{"compound": "surface reaction MoBr* + H* → Mo* + HBr* on the Si-terminated tetragonal MoSi2(112) surface", "method": "harmonic transition-state theory on optB88-vdW//rev-vdW-DF2", "remark": "the same calculation in rev-vdW-DF2 missed its lab check on barriers", "log10 of the forward rate constant in s⁻¹ (200 °C, per site at unit coverages)": -14.6, "log10 of the forward rate constant in s⁻¹ (300 °C, per site at unit coverages)": -9.8, "log10 of the forward rate constant in s⁻¹ (400 °C, per site at unit coverages)": -6.3, "log10 of the backward rate constant in s⁻¹ (300 °C, per site at unit coverages)": 11.2}
{"compound": "TiSi2", "space_group": "Cmcm", "system": "F diffusing interstitially, F adjacent to 2 Si and 1 Ti at the highest saddle for diffusion parallel to the (010) plane", "method": "r²SCAN", "Bader charge of F [e]": -1.00, "Bader volume of F [Å³]": 8.9}
{"compound": "zinc-blende SiGe", "space_group": "F-43m", "system": "Sn on Ge's site, an ordered alloy, charge 0, atom: Ge with 4 Si at 2.39 to 2.40 Å, 4.0 Å from the defect", "method": "r2SCAN ΔSCF", "remark": "such values missed their lab check; metastable, as the same atoms form a lower defect; one k-point can split like atoms by about 0.3 eV", "core-level Ge 2p binding-energy shift (relative to the perfect crystal) [eV]": 0.00, "initial-state part of the Ge 2p shift (relative to the perfect crystal) [eV]": 0.00, "final-state (screening) part of the Ge 2p shift (relative to the perfect crystal) [eV]": 0.00}
{"compound": "C2H5 adsorbed on the Al/Co-terminated CoAl(110) surface", "method": "rev-vdW-DF2", "shortest bond from adsorbate C to surface Co [Å]": 2.19, "shortest bond from adsorbate C to surface Al [Å]": 2.20, "longest C-H bond length within the adsorbate [Å]": 1.14, "C-C bond length within the adsorbate [Å]": 1.55}
{"compound": "an adlayer of NH2 on Al-terminated Al3Ti(110)", "system": "1.4 nm² cell", "method": "RPBE//rev-vdW-DF2", "remark": "not checked against measurements; the surface itself rearranges; may be far too high, as forms that rebuild the surface were set aside", "mean formation energy per adsorbate (12.9 per nm², against NH3(g) and H2(g)) [eV]": -0.20, "mean formation energy per adsorbate (15.0 per nm², against NH3(g) and H2(g)) [eV]": 0.16}
{"compound": "CH3CH_ads → CH2CH_ads + H_ads on silicon-terminated NiSi2(111)", "method": "harmonic transition-state theory on optB88-vdW//rev-vdW-DF2", "remark": "the same calculation in rev-vdW-DF2 missed its lab check on barriers", "log10 of the forward rate constant in s⁻¹ (200 °C)": 8.1, "log10 of the forward rate constant in s⁻¹ (300 °C)": 9.0, "log10 of the forward rate constant in s⁻¹ (400 °C)": 9.6, "log10 of the backward rate constant in s⁻¹ (300 °C, per site at unit coverages)": 6.4}
{"compound": "amorphous SiO2 surface bearing 4.1 OH groups per nm²", "system": "inhibitor layer of butylamine (bound by BuNH2 + OH* → C4H10N* + H2O), in-plane cell area 1.45 nm²", "method": "optB88-vdW//r2SCAN+rVV10", "remark": "r2SCAN+rVV10 missed its lab check on layers' densities and losses; one patch of a glass that a learned potential made; the slab has a lower form; this layer may not form", "reaction energy per added molecule (from 0 to 0.7 per nm²) [eV]": -0.17, "reaction energy per added molecule (from 0.7 to 1.4 per nm²) [eV]": 0.05, "reaction energy per added molecule (from 1.4 to 2.1 per nm²) [eV]": 0.06, "reaction energy per added molecule (from 2.1 to 2.8 per nm²) [eV]": -0.02}
{"compound": "an adlayer of C2H5 on Al/Rh-terminated RhAl(110)", "system": "1.01 nm² cell", "method": "rev-vdW-DF2", "work function (7.9 per nm²) [eV]": 4.04, "mean Bader charge per adsorbate (7.9 per nm²) [e]": -0.29, "work function (8.9 per nm²) [eV]": 4.23, "mean Bader charge per adsorbate (8.9 per nm²) [e]": -0.48}
{"compound": "adsorbed aluminum cluster of 5 atoms on the clean Ti-terminated TiN(111) surface", "system": "unreacted with the surface", "method": "RPBE", "remark": "the same calculation in r2SCAN+rVV10 missed its lab check; a larger cell may hold a lower, longer shape; the slab's magnetism may be an artefact", "energy of the heaped or upright form less the flat-lying form [eV]": 1.17}
{"compound": "bare Au(111)", "system": "ordered monolayer of the thiol C12H10S (R-SH → RS* + ½ H2, R = biphenyl-4-yl), 3.43 molecules per nm², 1 per cell", "method": "BEEF-vdW on rev-vdW-DF2 geometries", "remark": "not checked against measurements; without the herringbone reconstruction", "work function of the uncoated surface [eV]": 5.37}
{"compound": "SiF3CH3_ads → SiF2CH3_ads + F_ads on silicon-terminated Mo3Si(110)", "method": "RPBE//rev-vdW-DF2", "remark": "not checked against measurements", "reaction energy (each species adsorbed separately) [eV]": 0.09}
{"compound": "reaction in water in which H2O2, acting with the H3O⁺ cation, oxidizes the Ge–Si bond of Ge(SiH3)(OH)2-SiH3 (a molecular model of SiGe)", "system": "+3 explicit H2O, [preassociated etchant] = 1 M, stepwise oxidation", "method": "ωB97M-V/C-PCM//B3LYP-D4", "remark": "this method missed its lab check; in ωB97M-V/SMD it lies below a neighboring minimum, so is no barrier from that side", "Gibbs energy of the first transition state relative to the separated reactants (Si-O forms and 2 H transfers, 25 °C) [kJ/mol]": 65.3}